First-principles data

At the r2SCAN level, NbW2Mo2 in Cm shows a volume of 16.2 Å³ per atom. According to LDA, h-BN in P63/mmc (-1% biaxial strain in the (0001) plane) (remark: doubtful) has a hole mass (harmonic mean over directions) of 0.887 m_e. According to MACE-MPA-0 (machine-learned potential), CdCu2O3 in I-4m2 (remark: doubtful: it relaxed to a cell whose proportions differ from the given one's by over 8%) has an elastic constant C44 of 30.97 GPa. According to MACE-MPA-0 (machine-learned potential), Cu2MgHfS4 in P-3m1 (remark: without LO-TO splitting) has a top optical phonon of 459 cm⁻¹. At the r2SCAN level, Fe3Ni3Si2 in Pmmm (biaxially strained by +2% in the (100) plane) shows a density of states within about 0.2 eV of the Fermi level of 0.613 states/eV per atom, a spin polarisation near the Fermi level of -23.87 % and a largest spin moment on one atom of 2.576 μB. At the PBEsol level, CrTa2CN2 in Imm2 shows an energy of formation of -0.79 eV per atom. At the PW91 level, CdZnGa4O8 in F-43m shows a theoretical smallest direct gap of 2.130 eV. According to rSCAN, Pt6GeSi2 in P-6 has a theoretical band gap of 0.00 eV. According to PBEsol, Cd2SeTe in Ima2 has a volume of 31.2 Å³ per atom. At the SevenNet-0 (machine-learned potential) level, Zn2SnSiO6 in P2_1/c (remark: without LO-TO splitting) shows a top optical phonon of 746 cm⁻¹. At the LDA level, WO2F2 in Pmc2_1 (biaxially strained by -2% in the (100) plane) shows a mean electron mass of 0.49 electron masses. At the PBE level, Y2ScGaN4 in R-3m shows a mean electron mass of 0.33 electron masses. According to LDA, Ga2PSb in P-4m2 (keeping the Ga2AsSb lattice) has an elastic constant C44 of 47.22 GPa, a Poisson's ratio (Hill average) of 0.198, a longitudinal speed of sound in a polycrystal of 4.629 km/s, a transverse speed of sound in a polycrystal of 2.840 km/s and an elastic Debye temperature of 319.3 K. At the LDA level, a 2D slab of NbMoO4 (biaxial in-plane strain ε = +1.2%) shows a density of states within about 0.2 eV of the Fermi level of 0.319 states/eV per atom. According to PBEsol, GeSiO4 in Cmmm ([001] axis strained uniaxially by -2.4%) (remark: without LO-TO splitting) has a top optical phonon of 878 cm⁻¹. According to PET-MAD-S 1.6 (machine-learned potential), InAsAl2P4 in P3m1 has a lowest optical phonon at the zone centre (negative if imaginary) of 53.82 cm⁻¹.